gas-phase reaction MnCp(CO)2(NCMe) → MnCp(CO)2 + MeCN, NCMe: acetonitrile; PBE0-D3(BJ); d(Mn-N) to the leaving ligand in the reactant: 1.901 angstrom; total WMBO to the leaving ligand: 0.50; relaxed force constant of the dissociating bond: 190 N/m; atoms-in-molecules (AIM) charge on the leaving ligand in the reactant: -0.06 e; De to unrelaxed fragments: 157 kJ/mol
gas-phase reaction Mn(triaz)2 → Mn(triaz) + triaz, triaz: 1,3-diisopropyltriazenido; PBE0-D3(BJ); d(Mn-N) to the leaving ligand in the reactant: 2.100 angstrom; total WMBO to the leaving ligand: 0.67; atoms-in-molecules (AIM) charge on the leaving ligand in the reactant: -0.70 e; De to unrelaxed fragments: 407 kJ/mol